Computed values

harmonic transition-state theory on r²SCAN+rVV10//rev-vdW-DF2 gives the reaction AlCl3* → AlCl2* + Cl* on Al-terminated θ-CuAl2(001) precovered with 3.8 (Cp) per nm² (simulation cell of 1.83 nm² in the surface plane) (remark: the same calculation in rev-vdW-DF2 missed its lab check on clean surfaces' barriers; the surface itself rearranges; the layer rearranges into a higher form than its reference, and a lower one may exist; the search may have missed a lower arrangement of the layer; any barrier to entering the layer is left out; only an estimate, as no saddle converged; may be too fast, as any rise to the separated fragments isn't counted) a log₁₀ of the reaction probability per gas-surface collision at 300 °C, without blocking by the layer of -6.2.
harmonic transition-state theory on RPBE//rev-vdW-DF2 predicts that the reaction Ti(N(CH3)2)3(Cp)* → Ti(CH3NCH2)(N(CH3)2)2(Cp)* + H* on Si-terminated C54-TiSi2(111) precovered with 8.8 Si per nm² (simulation cell of 1.82 nm² in the surface plane) (remark: the barrier may be too high, as the path starts above the reactants' lowest state; the search may have missed a lower arrangement of the layer; may be too fast, as any rise to the separated fragments isn't counted) has a log10 of the fraction of gas-phase collisions with the surface that lead to reaction at 300 °C of -17.2.
harmonic transition-state theory on r²SCAN+rVV10//rev-vdW-DF2 predicts that the decomposition of adsorbed SiHCl<sub>3</sub> to adsorbed SiCl<sub>3</sub> and adsorbed H on silicon-terminated tetragonal WSi<sub>2</sub>(112) with 14.5 extra silicon atoms preadsorbed per square nanometer (simulation cell of 1.24 nm² in the surface plane) (remark: the same calculation in rev-vdW-DF2 missed its lab check on clean surfaces' barriers; the search may have missed a lower arrangement of the layer) has a log10 of the fraction of gas-phase collisions with the surface that lead to reaction at 300 °C of -4.1.
harmonic transition-state theory on RPBE//rev-vdW-DF2 gives the reaction Ru(dmbd)(CO)3* → Ru(dmbd)(CO)2* + CO* on Al-terminated RuAl(100) precovered with 14.9 Al per nm² (1.61 nm² cell, dmbd: 2,3-dimethylbutadiene) (remark: the saddle has no imaginary mode on a rigid slab; the surface itself rearranges; the layer is metastable; the saddle is mainly another motion than the bond's breaking; may be too fast, as any rise to the separated fragments isn't counted) a log10 of the fraction of gas-phase collisions with the surface that lead to reaction at 300 °C of -19.8.
harmonic transition-state theory on RPBE//rev-vdW-DF2 gives the reaction Ru(CO)4* → Ru(CO)3* + CO* on Ru/Si-terminated CsCl-type RuSi(110) precovered with 10.3 H per nm² (simulation cell of 0.97 nm² in the surface plane) (remark: the layer rearranges into a higher form than its reference, and a lower one may exist; only an estimate, as no saddle converged; may be too fast, as any rise to the separated fragments isn't counted) a log₁₀ of the reaction probability per gas-surface collision at 300 °C, without blocking by the layer of 0.0.
harmonic transition-state theory on RPBE//rev-vdW-DF2 gives the reaction SiH3N(CH3)2* → N(CH3)2* + SiH3* on Si-terminated CoSi2(111) precovered with 2.7 Me-amd per nm² (1.49 nm² cell, Me-amd: N,N'-dimethylacetamidinate) (remark: the layer has a lower arrangement that the search missed; the layer rearranges into a higher form than its reference, and a lower one may exist; only an estimate, as no saddle converged; may be too fast, as any rise to the separated fragments isn't counted) a log₁₀ of the reaction probability per gas-surface collision at 300 °C, without blocking by the layer of -31.3.
harmonic transition-state theory on optB88-vdW//rev-vdW-DF2 gives the reaction Ni(dmap)2* → Ni(CH3N(CH3)CHCH(CH3)O)(dmap)* + H* on Ni/Si-terminated NiSi(111) precovered with 3.9 I per nm² (1.54 nm² cell, dmap: 1-dimethylamino-2-propoxide) (remark: the same calculation in rev-vdW-DF2 missed its lab check on clean surfaces' barriers; the barrier may be far too high, as the path may not begin at the reactant's lowest pose; the layer rearranges into a higher form than its reference, and a lower one may exist; any barrier to entering the layer is left out; may be too fast, as any rise to the separated fragments isn't counted) a log₁₀ of the reaction probability per gas-surface collision at 300 °C, without blocking by the layer of 0.0.
harmonic transition-state theory on rev-vdW-DF2 predicts that the surface reaction H<sub>2</sub>O_ads → OH_ads + H_ads on Mo(321) with 2.7 × 10¹⁴ cm⁻² of preadsorbed CH<sub>2</sub>CHCH<sub>2</sub> (simulation cell of 1.11 nm² in the surface plane) (remark: this method missed its lab check on clean surfaces' barriers; any barrier to entering the layer is left out) has a log₁₀ of the reaction probability per gas-surface collision at 300 °C, without blocking by the layer of -0.1.